r²SCAN+rVV10 run on NO on α-cristobalite SiO2(101) with 4.9 single silanols per nm², molecular adsorption, coverage 0.61 nm⁻² finished: shortest hydrogen bond (O-H···N, from the surface's H to the acceptor) = 2.22 Å, largest change in N-O bond length on adsorption = -0.002 Å